First-principles data

Within HSE06, a F substitutional on O neighboring a Sc substitutional on Hf in monoclinic HfO₂ (P2₁/c, #14) is found to have a pairing energy (energy released on pairing) for (F_O-Sc_Hf)⁺ formed from F_O⁺ + Sc_Hf⁰ of 0.20 eV, a pairing energy (energy released on pairing) for (F_O-Sc_Hf)⁰ formed from F_O⁺ + Sc_Hf⁻ of 0.54 eV and a pairing energy (energy released on pairing) for (F_O-Sc_Hf)⁻ formed from F_O⁰ + Sc_Hf⁻ of 0.40 eV.